Calculated properties

Crystal & Symmetry & System & Method & ΔE$_f$ [eV per atom] & experiment \\
\hline
Nb5B3 & P63/mmc & - & DFT (r2SCAN) & -0.40 & - \\
SrPtZn4 & P-6m2 & - & DFT (r2SCAN) & -0.44 & - \\
Zn2MoO5 & Immm & - & DFT (r2SCAN) & -1.74 & - \\
ScAl3O6 & Ia-3 & - & DFT (r2SCAN) & -3.33 & - \\
ZrNbMoS$_5$ (zirconium niobium molybdenum sulfide) & P1, no. 1 & - & r²SCAN+rVV10 & -1.39 & - \\
AgNiFeSnO$_5$ & Cmc2$_1$, no. 36 & - & r²SCAN+U & -1.33 & - \\
SrZnSn$_5$ intermetallic & R3m, no. 160 & - & DFT (r2SCAN) & -0.20 & - \\
MoO2 & P21/c & - & r²SCAN+rVV10 & -2.05 & MoO2 (monoclinic, P21/c): formation enthalpy -589 kJ/mol, or -2.03 eV/atom \\
tungstenite (WS$_2$) & P6$_3$/mmc, no. 194 & - & r²SCAN+rVV10 & -0.92 & formation enthalpy -259.4 kJ/mol (C7, 298.15 K) \\
Ti3Tc2Os2Sb2 & R-3m & - & DFT (r2SCAN) & -0.39 & - \\
YBiHfO$_5$ (yttrium bismuth hafnium oxide) & P2$_1$/c, no. 14 & spin-restricted & r²SCAN+rVV10 & -3.11 & - \\
Mn$_3$RuGaSb$_5$ (manganese ruthenium gallium antimonide) & R3m, no. 160 & - & r²SCAN+rVV10 & -0.13 & - \\
Cu2RuO5 & P2/m & - & DFT (r2SCAN) & -0.82 & - \\
TiSiOF6 & Cc & - & r²SCAN+rVV10 & -3.46 & - \\
SrB$_2$O$_3$(OH)$_2$ & Cm, no. 8 & - & r²SCAN+rVV10 & -2.38 & - \\
VW$_4$Si$_3$ (vanadium tungsten silicide) & I4/mcm, no. 140 & - & DFT (r2SCAN) & -0.30 & - \\